Computed values

| formula | symmetry | case | theory | remark | surface energy per unit area [J/m2] |
|---|---|---|---|---|---|
| BeZnGe2As4 | I-4 | (100) facet, slab thickness = 13.8 Å | HSE | - | 1.0 |
| BaCuCrTe3 | P2_1/m | (010) facet, slab thickness = 8.4 Å | MACE-MPA-0 (machine-learned potential) | - | 0.4 |
| Co3Ni2Si5 | P4/mmm | (110) facet, slab thickness = 7.9 Å | PET-OMat-S (machine-learned potential) | - | 0.7 |
| Cd3SSeTe | Cc | (010) facet, slab thickness = 7.5 Å | r2SCAN+D4 | - | 0.4 |
| Nb2Sn3 | Cmce | (110) facet, slab thickness = 11.2 Å | WC | doubtful: it includes the strain energy of another functional's geometry | 1.2 |
| Rh4CoNi5 | C2/m | (100) facet, slab thickness = 6.4 Å | GGA-PBEsol | - | 2.6 |
| Pt2B | Pnnm | (010) facet, slab thickness = 13.9 Å | DFT-LDA | doubtful: it includes the strain energy of another functional's geometry | 2.5 |
| LaPtPdAl2 | P4/nmm | (100) facet, slab thickness = 4.4 Å | r²SCAN | - | 1.3 |
| YBiV2O8 | I-4m2 | (100) facet, slab thickness = 10.8 Å | LDA+U | doubtful: it includes the strain energy of another functional's geometry | 0.6 |
| BaSr | P-3m1 | (10-10) facet, slab thickness = 14.7 Å | MS0 | doubtful: it includes the strain energy of another functional's geometry | 0.3 |
| RbTiSe2 | C2/c | (001) surface, 8.3 Å film | HSE03 | doubtful: it includes the strain energy of another functional's geometry | 0.5 |
| ScAg2Zn | Cmcm | (001) facet, slab thickness = 4.6 Å | r²SCAN | - | 1.1 |
| Ti4CP2N | P-3m1 | (11-20) facet, slab thickness = 4.7 Å | PET-OMAD-S (machine-learned potential) | - | 2.5 |
| Mo3Ru5 | P-6m2 | (11-20) facet, slab thickness = 4.1 Å | GGA-PBEsol | - | 3.1 |
| wolframite-type MgMoO4 | - | (010) facet, slab thickness = 17.1 Å | GGA-PBEsol | - | 0.5 |
| Eu2O2S | P-3m1 | (10-11) facet, slab thickness = 5.9 Å | r²SCAN | - | 1.4 |